Computed values

formula & space group & system & functional & remark & result \\
\hline
near-interface C_O plus H in an a-HfO2/a-InGaZnO4 stack & - & 1.0 Å into the amorphous InGaZnO4 from interface 2 & DFT-HSE06 & one site in one model; one charge is only metastable; includes a wider rearrangement of the stack; this method missed its lab check & +3/+2 trap level above the valence band edge of amorphous InGaZnO4 3.72 eV \\
rutile GeO2 & P42/mnm & Ga–Si complex (Ga(Ge)–Si(Ge)), charge 0, spin 1/2, about Cs symmetry, nucleus: Ge with 6 O at 1.87 to 1.92 Å, 4.27 Å from the atom with the most spin, mean of 2 alike & PBEsol on HSE06 geometries & the isotropic part lacks core polarization & isotropic ⁷³Ge hyperfine constant 1.89 MHz; ⁷³Ge anisotropic hf coupling A_aniso (A∥ = A_iso + 2A_aniso) -0.02 MHz \\
pristine β-Ga2O3(010) & - & surface Ga atom (bonded to 3 O, and to Cl of the adsorbate; level with the adsorbate-free surface's top heavy atom) beside reacted Cl2 (split into Cl (on O) and Cl (on Ga)), coverage 0.73 per nm² & r²SCAN ΔSCF on r²SCAN+rVV10 geometries & its lab check passed, but had no case like this; the surface is metastable, as it has a lower form; its calibration, in a metal, may not carry over; other products may be lower & Ga 2p3/2 binding energy (referenced to the vacuum level of the adsorbate-free surface, calibrated to one measured line) 1124.16 eV \\
a-InGaZnO (In:Ga:Zn = 3:2:1) & - & O atom (of a hydroxyl; neighbours In at 2.17 Å (which has 6 O), In at 2.19 Å (6 O), In at 2.34 Å (5 O); H at 0.992 Å; 0.99 Å from the defect) at interstitial H (charge -1; as a hydroxyl; nearest metals In at 2.5 Å, In at 2.6 Å, Ga at 2.6 Å, In at 2.6 Å and In at 2.8 Å) & HSE06 ΔSCF on r²SCAN geometries & a learned potential made the glass; it may ionize in a larger cell; metals trap two of the electrons, and in HSE06 such forms are almost never as stable as charge +1; without the cell's charged background, about 0.2 eV higher per unit of positive charge & XPS chemical shift ΔE_b of the O 1s level relative to its mean in the defect-free film 0.98 eV \\
WSi2 & I4/mmm & 0.2 at.% excess Si & PBEsol + transition-state theory with r²SCAN vibrations & the same calculation in r2SCAN missed its lab check on diffusion in compounds; may not be converged with the cell's size; a lower path may exist & Arrhenius activation energy of the basal-plane mass-transport diffusion coefficient of Si (not the tracer coefficient) at 300 °C 3.66 eV; log10 D of Si (D in cm²/s, net transport, not tracer) at 100 °C, perpendicular to the c axis -49.2; log10 D of Si (D in cm²/s, net transport, not tracer) at 300 °C, perpendicular to the c axis -31.9; log10 D of Si (D in cm²/s, net transport, not tracer) at 400 °C, perpendicular to the c axis -27.2 \\
one O atom on a free-standing trigonal prismatic (1H) MoS2 monolayer with one top-plane S atom removed & - & at the transition state for passing through & r²SCAN+rVV10 & bonds of the sheet break open; the guest pulls one of the sheet's atoms from its place & perpendicular height above the median plane of the sheet -1.24 angstrom; q_Bader(O) -1.17 e; magnetic moment on O within the projector augmented-wave sphere 0.19 μ_B; shortest guest–sheet O–S distance 1.67 angstrom; shortest guest–sheet O–Mo distance 2.05 angstrom; largest shift in position of a sheet atom 1.12 angstrom \\
InAs & F-43m & under a constant hydrostatic pressure of 8 GPa, in tension along [100], other stresses relaxed, stress and strain counted from the hydrostatic state & DFT-r2SCAN & past the first instability in r2SCAN & true tensile stress σ at ε = 32.5% 17.1 GPa \\
two-dimensional NbOBr2 monolayer with the NbOI2-type lattice & - & at +2% strain along the metal-oxygen chain axis with the other axis held, relaxed from a polar start & r²SCAN+rVV10 & not checked against measurements & calculated bandgap energy 1.3 eV \\